Simulation summary

According to rMS-RPBEl, CuRuW (space group #107) (-1% biaxial strain in the (110) plane) has a density of states within about 0.2 eV of the Fermi level of 0.886 states/eV per atom and a mean Fermi velocity of 2.251 10⁵ m/s.